Calculated properties

amorphous In-Ga-Zn oxide (In:Ga:Zn = 4:2:3), In atom (bonded to 6 O at 2.09 to 2.29 Å), defect-free, quenched sample 5 / r2SCAN with semicore states (remark: such values missed their lab check, which had only other elements; a learned potential made the glass; the sign means little, as η is near 1) / quadrupole coupling C_Q of ¹¹⁵In 197 MHz
Al substituting for Sc at the Σ5 (210)[001] symmetric tilt grain boundary in L12 Al3Sc, substituting on the most compressed Sc site, one antisite atom per 1.12 nm² / DFT (r2SCAN) (remark: not checked against measurements; the antisite atom relaxes over 1 Å off that site) / segregation energy from a substitutional site in bulk Al3Sc (negative if bound) -0.44 eV
clean NiSi(010) (Pnma setting, b the shortest axis), reaction [C4H9S]* + HfCl4 → Cl* + [C4H9S]HfCl3* at a full inhibitor layer of butanethiol (bound by BuSH → C4H9S* + H*; 4.4 per nm²), 10 Pa gas pressure, 1.13 nm² cell / transition-state theory on rev-vdW-DF2//r2SCAN+rVV10 (remark: not checked against measurements; the slab has a lower form; with estimated vibrations) / Arrhenius activation energy of the reaction from the adsorbed state (250 °C) 0.73 eV / log10 of the rate constant of the reaction from the adsorbed state in s⁻¹ (250 °C) 4.6 / log10 of the forward rate per site in s⁻¹, ignoring the reverse reaction (250 °C) -3.6
α-Al2O3 (space group R-3c), Ca on Al's site next to interstitial H, charge +2, C1 symmetry, local vibrational mode: the 2nd highest of 2, a bend or wag of H across its bond to O / DFT (r2SCAN) / isotope shift of the harmonic wavenumber (D in place of the defect's H) -326.6 cm-1 / harmonic H/D wavenumber ratio (D in place of the defect's H) 1.356
free-standing (112) slab of tetragonal (P42/nmc) HfO2 with 8 cation layers, hkl for a 3.6 × 3.6 × 5.2 Å cell, ε_biax = -1.5%, bare / r2SCAN+rVV10 (remark: this method missed its lab check; it may have no barrier to the lower form; only metastable) / change from the bulk in the spacing between cation layers 1 and 2 (counted from the surface, mean of both faces) -14.8 % / change from the bulk in the spacing between cation layers 2 and 3 (counted from the surface, mean of both faces) 6.5 % / change from the bulk in the spacing between cation layers 3 and 4 (counted from the surface, mean of both faces) 1.4 % / change from the bulk in the spacing between cation layers 4 and 5 (counted from the surface, mean of both faces) -1.0 %
NH2/NH-terminated β-Si3N4(0001) (6.0/6.0 per nm²) after swapping 6.0 NH2 per nm² for Cl, reaction NH2(surface) + HCl(g) → Cl(surface) + NH3(g), 1.50 nm² supercell / HSE06//r2SCAN+rVV10 (remark: not checked against measurements) / mean reaction energy (from zero up to this coverage) -0.34 eV / mean reaction energy (from 4.0 per nm² up to this coverage) -0.22 eV
non-crystalline InGaZnO4, Ga atom (bonded to 5 O; 3.98 Å from the defect) at interstitial H (charge -1; as H on metal; nearest metals Zn at 1.6 Å, In at 1.9 Å, Zn at 2.6 Å, Ga at 3.0 Å and In at 3.3 Å) / HSE06 on r2SCAN geometries (remark: such values missed their lab check; a learned potential made the glass; usually not the lowest form at this charge; the sign means little, as η is near 1) / quadrupole coupling C_Q of ⁷¹Ga -13.8 MHz
t-ZrO2 (space group P42/nmc) co-doped with 3.12% Al and 3.12% Ga on cation sites plus 1.56% compensating V_O per O site, stress-free, Zr30AlGaO63 SQS supercell, one configuration / DFT (LDA) (remark: not checked against measurements) / calculated band gap (counting any defect levels) 4.0 eV
[MoO3(C2H4NO2)(OH)]²⁻ anion in water, distorted trigonal bipyramidal, singlet, ligand bound by 1 amine N; ligand, in any protonation state: glycinate / ωB97M-V/SMD//B3LYP-D4 with no outer waters / HOMO energy -9.492 eV / LUMO energy (may be a diffuse state) 0.991 eV / continuum solvation energy -812.1 kJ/mol / dipole moment (about the center of mass) 7.29 D
ordinary Hf–O bond in the vicinity of the interface of amorphous HfO2 on amorphous InGa3Zn2O8, 1.7 Å into the amorphous HfO2 from interface 1, total charge 0, reaction: Hf-O + H2 → Hf-H + H-O / r2SCAN+rVV10 + transition-state theory with a kT/h prefactor (remark: one path at one site in one model; not checked against measurements) / log10 of the zero-point-corrected forward rate per second (at 125 °C) -3.4 / log10 of the zero-point-corrected forward rate per second (at 400 °C) 3.5 / log10 of the zero-point-corrected reverse rate per second (at 125 °C) 6.3 / log10 of the zero-point-corrected reverse rate per second (at 400 °C) 9.2
amorphous In-Ga-Zn oxide (In:Ga:Zn = 1:3:2), H atom (of a hydroxyl; nearest O at 0.972 and 2.07 Å; its O has Zn at 2.02 Å (which has 4 O), Ga at 2.14 Å (6 O), In at 2.28 Å (5 O)) at interstitial H (charge +1; as a hydroxyl; nearest metals Zn at 2.4 Å, Zn at 2.5 Å, Ga at 2.6 Å, Zn at 2.7 Å and In at 2.7 Å) / HSE06 on r2SCAN geometries (remark: such values missed their lab check, which had only other elements; a learned potential made the glass) / quadrupole coupling C_Q of ²H 0.278 MHz / field-gradient asymmetry η 0.06
dried amorphous SiO2 surface with strained, exposed Si and a free OH density of 1.4 nm⁻², C atom (in CH3; bonded to 3 H, and to Si of the surface) of reacted AlMe3 (split into C2H6Al (on O) and CH3 (on Si)), adsorbed at a surface density of 0.69 × 10¹⁴ per cm² / r2SCAN ΔSCF on r2SCAN+rVV10 geometries (remark: not checked against measurements; one small patch, and a learned potential made the glass; the surface is metastable, as it has a lower form; other products may be lower) / core-level C 1s binding-energy shift (relative to C bonded to 3 H and Al in gaseous AlMe3) 0.98 eV / initial-state part of the C 1s shift (relative to C bonded to 3 H and Al in gaseous AlMe3) 1.62 eV / final-state (screening) part of the C 1s shift (relative to C bonded to 3 H and Al in gaseous AlMe3) -0.64 eV
gaseous BCl(OtBu), name: (tert-butoxo)chloroboron / ωB97M-V//ωB97X-D3(BJ) (remark: not checked against measurements) / vertical ionization energy 7.75 eV / adiabatic ionization energy 5.93 eV / vertical electron affinity 0.35 eV / adiabatic electron affinity (the anion is in loosely held pieces) 1.41 eV / anion vertical detachment energy (the anion is in loosely held pieces) 4.44 eV
TiAl (titanium aluminide) (space group P4/mmm), N bound to the Ti vacancy, nitrogen with 2 Al and 3 Ti in its coordination shell / DFT (r2SCAN) (remark: not checked against measurements; run without spin, though r2SCAN would give the crystal moments; a site further from the vacancy may bind it more) / binding energy of interstitial N to the vacancy (positive if they attract, without zero-point energy) 0.04 eV / binding energy of interstitial N to the vacancy (positive if they attract, with zero-point energy) 0.04 eV
C at the Mo(110)/TiN(111) coincidence interface with Ti-terminated TiN, areal solute density 1/0.98 nm⁻², commensurate 14:13 surface cells, θ = 0.8°, ε(TiN) = 0.2%, -2.7% / RPBE (remark: the same calculation in r2SCAN missed its lab check; an idealized interface, with no sites tried inside the TiN) / Rice-Wang change in the work of separation per solute atom (negative if embrittling) (solute on the Mo fracture surface) 0.63 eV
w-aluminum nitride, tungsten replacing aluminum (W_Al) / DD-RSH-CAM (remark: spin-orbit coupling matters here, and is left out; less sure for a partly filled d or f shell; a charge may not be stable) / transition level above valence band (0/-1) 5.38 eV / transition level below conduction band (0/-1) 1.02 eV / transition level above valence band (-1/-2) 5.54 eV / transition level below conduction band (-1/-2) 0.85 eV
host-network oxygen near the interface of a-In2O3 covered by a-HfO2, 4.2 Å into the amorphous In2O3 from interface 2, total charge +1, reaction: O-H → H on another O, sought towards the channel's middle / hybrid DFT (HSE06) (remark: one path at one site in one model; an end point may not be fully relaxed; may include a change elsewhere in the stack; the reactants have a lower arrangement; not checked against measurements) / forward barrier 0.43 eV / reaction energy (final less initial state) -0.07 eV
low-k OSG Si-O hydrolysis (aqueous, ethylenediamine-assisted, cluster model Si(CH3)(OH)2-OSiH3), 3 additional explicit H₂O, etchant at 1 mol L⁻¹, associative reaction path / LC-ωPBE-D3(BJ)/SMD//B3LYP-D4 (remark: this method missed its lab check; the change with temperature is unreliable) / log10 of the Eyring rate per bond in s⁻¹ (80 °C, 1 mol/L of etchant) 2.0
Si0.5Ge0.5(100) 2×1 with a single H bonded to each dimer atom, etch step (*Ge)(*GeH)(*Si)SiF + HF(g) + H2O(g) → (*Ge)(*Si)SiF2 + *GeH2 + H2O(g) (HF breaking the Si-Ge dimer bond, with H2O as the proton's relay), Si site, starting bonds (Å): F 1.61, Si 2.36, Ge 2.39, Ge 2.45, cell 1.22 nm² / HSE06-D3(BJ)//r2SCAN+rVV10 (remark: not checked against measurements; one random arrangement of the alloy) / co-adsorption energy of both molecules before reaction (negative if bound) -0.79 eV / reaction energy (from the separated reactants to the separated products) -1.34 eV / reaction energy (from the separated reactants to the adsorbed products, before desorption) -1.53 eV / desorption energy of the gaseous product 0.19 eV
Mo(110) (clean surface), reaction MoO2Cl2 → MoO2Cl* + Cl* at a full inhibitor layer of diethyl sulfide (bound by Et2S → C2H5S* + C2H5*; 2.6 per nm²), less one molecule per cell,, 10 Pa gas pressure, 1.54 nm² cell / transition-state theory on rev-vdW-DF2//r2SCAN+rVV10 (remark: not checked against measurements; an upper limit; the reference layer relaxed to a lower form; with estimated vibrations) / log10 of the net rate per site in s⁻¹, ignoring competing reactions (250 °C) 4.2 / log10 of the net rate per site in s⁻¹, ignoring competing reactions (400 °C) 4.2 / log10 of the net rate per site in s⁻¹, ignoring competing reactions (550 °C) 4.1
the gas-phase reaction Ti(NMe2)3(OAc) → Ti(NMe2)3 + OAc / PBE0-D3(BJ) / shortest Ti-O distance to the leaving ligand in the reactant 2.117 Å / longest Ti-O distance to the leaving ligand in the reactant 2.198 Å / total Wiberg-Mayer bond order to the leaving ligand 0.64 / Bader charge on the leaving ligand in the reactant -0.76 e / electronic dissociation energy to unrelaxed fragments 527 kJ/mol
OH-covered Cu2O(100) (5.6 bridging OH per nm²), a model for native Cu oxide, inhibitor layer of butanal (bound by butanal → C4H8O*), 1.43 nm² surface unit cell, packing density 0.7 molecules/nm² / r2SCAN+rVV10 (remark: sensitive to the site; this layer may not form) / mean length of the C-O bonds to the surface 1.53 Å / mean length of the O-Cu bonds to the surface 1.82 Å / mean Bader charge of a molecule's largest adsorbed fragment -0.13 e / change in the cell's dipole moment from the uninhibited surface (positive if its positive end points outward) 0.08 e Å
SiH2OC(CF3)(CHC(CF3)(O)) on Ir(211) / rev-vdW-DF2 (remark: this method missed its lab check; a pose with a barely broken bond is lower; some starts fell apart, so it may be short-lived) / formation energy (against H2O(g), CH4(g), SiH4(g), HF(g) and H2(g)) 5.85 eV
CuAu-I Ga0.5Al0.5As, copper replacing aluminum (Cu_Al), alloy with an ordered atomic arrangement / r2SCAN with HSE06 band edges + a polaron self-interaction correction (remark: less sure for a partly filled d or f shell; may be too deep; this method missed its lab check) / transition level above valence band (-1/-2) 1.03 eV / transition level below conduction band (-1/-2) 0.82 eV
single Cr atom on freestanding h-BN monolayer with a 21.8° tilt grain boundary of pentagon-heptagon (5-7) pairs containing N-N bonds, adsorption site on approach from below / r2SCAN+rVV10 / Bader charge of Cr 0.13 e / Hirshfeld moment of Cr 5.61 μB / net spin moment 6 μB / shortest Cr-N distance 2.54 Å / shortest Cr-B distance 2.63 Å
interstitial H in a non-crystalline In-Ga-Zn mixed oxide (In:Ga:Zn = 2:1:2 by moles of metal), number of atoms: 161, sample index: 4 / HSE06 (relaxed in HSE06) (remark: a learned potential made the glass; not checked against measurements; the RPA puts such levels lower in energy; corrected for the glass's own relaxation) / transition level below conduction band (+1/-1, between each charge's most stable site, counting only the hydride at -1) -1.11 eV / transition level below conduction band (+1/-1, between each charge's most stable site) -0.75 eV
ZnH(CH3)···AlH2(CH3) product complex formed by gas-phase ligand exchange between Zn(CH3)2 and AlH3, 2S+1 = 1 / ωB97X-D3(BJ) / Zn-C distance (bond that the reaction breaks) 3.86 Å / Zn-C Mayer bond order (bond that the reaction breaks) 0.00 / Al-H distance (bond that the reaction breaks) 1.74 Å / Al-H Mayer bond order (bond that the reaction breaks) 0.47 / Zn-H distance (bond that the reaction forms) 1.75 Å / Zn-H Mayer bond order (bond that the reaction forms) 0.49
cubic gallium arsenide, arsenic-oxygen pair (As_Ga–O_As), lowest formation energy configuration for each q / DFT (r2SCAN) / lowest principal value of the elastic dipole (positive if it expands the crystal) (charge -1, Fermi level at the valence band top) -14.3 eV / middle principal value of the elastic dipole (positive if it expands the crystal) (charge -1, Fermi level at the valence band top) -6.3 eV / highest principal value of the elastic dipole (positive if it expands the crystal) (charge -1, Fermi level at the valence band top) 1.9 eV
polar dissociation of an isolated NbBr2 molecule to NbBr⁺ and Br⁻ by electron impact / r2SCAN-D4//ωB97X-D3(BJ) (remark: not checked against measurements) / thermochemical threshold energy at 0 K 8.23 eV
beta-gallium oxide (space group C2/m), platinum replacing gallium (Pt_Ga), Wyckoff position 4i, 6-fold coordinated by O, average bond length 2.00 Å / DD-RSH-CAM (remark: a lower state may be missing) / zero phonon line (hole capture at charge 0) 4.37 eV / relaxation energy (hole capture at charge 0) 1.69 eV / mean phonon energy (hole capture at charge 0) 59 meV / lower bound on the Huang Rhys factor (hole capture at charge 0) 28.5 / classical barrier to nonradiative capture (hole capture at charge 0) 1.06 eV / emission peak if radiative (hole capture at charge 0) 2.68 eV
clean (111) surface of Al, reaction RuO4 → RuO3* + O* (dissociative adsorption), 1.10 nm² supercell / r2SCAN+rVV10 (remark: this method missed its lab check on barriers; a higher saddle may lie on the way; a lower path may exist; other bonds change too; the saddle covers only a later part of the step) / activation barrier (from the start of the path) 0.57 eV / transition-state energy (relative to the separated reactants) -9.46 eV / reverse barrier 1.59 eV
H-terminated Si(110) (one H per surface Si atom), etch step (*Si)(*SiH)SiF2 + HF(g) + NH3(g) → (*Si)SiF3 + *SiH2 + NH3(g) (HF breaking the Si-Si chain bond, with NH3 as the proton's relay; once the site has reacted with 1 HF), cell area 1.25 nm² / HSE06-D3(BJ)//r2SCAN+rVV10 with a ωB97M-V cluster correction (remark: not checked against measurements) / co-adsorption energy of both molecules before reaction (negative if bound) -0.88 eV / reaction energy (from the separated reactants to the separated products) -0.99 eV / reaction energy (from the separated reactants to the adsorbed products, before desorption) -1.21 eV / desorption energy of the gaseous product 0.22 eV